tetragonal NdZnAsO(101) surface (#129), 3.6 Å thick layer by PBEsol+SOC → E_vac − E_CBM 3.75 eV
triclinic BaV2F12 (#1), two-dimensional crystal, 1 layer thick by r2SCAN+D3(BJ) → E_vac − E_CBM 6.92 eV
NiO2, two-dimensional crystal by r²SCAN → E_vac − E_CBM 6.91 eV
tetragonal SnGeSi4(100) surface (#119), film thickness: 4.0 Å, termination: H by r²SCAN → E_vac − E_CBM 3.11 eV
monoclinic MgPb4S4Se(010) surface (#12), 8.2 Å thick layer by HSE → E_vac − E_CBM 2.97 eV
monoclinic InBiS2(010) surface (#11), 11.1 Å thick layer by r²SCAN → E_vac − E_CBM 4.61 eV
orthorhombic GaAl4P4As(010) surface (#44), 9.7 Å thick layer by r²SCAN → E_vac − E_CBM 4.40 eV
GeSiO4 (P-421m), (001) surface, 11.2 Å film by DFT-LDA → E_vac − E_CBM 5.64 eV
rhombohedral GdZnPO(11-20) surface (#166), 3.9 Å thick layer by PBEsol+SOC → E_vac − E_CBM 3.16 eV
tetragonal PtSe(101) surface (#84), 9.6 Å thick layer by DFT-LDA → E_vac − E_CBM 5.33 eV
triclinic Ba2PN3(001) surface (#2), 12.5 Å thick layer by HISS+SOC → E_vac − E_CBM 0.88 eV
monoclinic Pb7Se6Te(100) surface (#12), 13.6 Å thick layer by r²SCAN → E_vac − E_CBM 3.45 eV
rhombohedral MgS2(11-20) surface (#166), 5.9 Å thick layer by r2SCAN+D4 → E_vac − E_CBM 3.56 eV
orthorhombic Zn3S2Se(110) surface (#36), 3.8 Å thick layer by r2SCAN+SOC → E_vac − E_CBM 2.89 eV
ZrS2Br2, two-dimensional crystal by r²SCAN → E_vac − E_CBM 4.56 eV
cubic BaF2(110) surface, 10.9 Å thick layer by DFT-LDA → E_vac − E_CBM 1.05 eV
AsSeCl (C2/m), sheet, 1 layer by EV93 → E_vac − E_CBM 4.25 eV
monoclinic GaBNP (#12), two-dimensional crystal, 1 layer thick by rVV10 → E_vac − E_CBM 3.98 eV
AlN (P42/mnm), (110) surface, 5.6 Å film by HSE → E_vac − E_CBM 3.73 eV [lab value: AlN (phase not stated): electron affinity = 1.9 eV (clean surface, approximate)]
monoclinic Ba2BiSbO6(010) surface, 12.0 Å thick layer by BEEF-vdW → E_vac − E_CBM 3.61 eV
rhombohedral PbSnO3(11-20) surface (#148), 10.9 Å thick layer by r²SCAN → E_vac − E_CBM 3.20 eV
hexagonal BaTlSb(10-10) surface (#186), 16.7 Å thick layer by r²SCAN → E_vac − E_CBM 2.71 eV
Hf3ZrS8, Te-on-S substitution (next to 2 Hf and 1 Zr) in a sheet, 1 of 24 replaced by TPSS → E_vac − E_CBM 5.16 eV
tetragonal FrLiHgSe2(100) surface (#119), 4.4 Å thick layer by TASK → E_vac − E_CBM 2.32 eV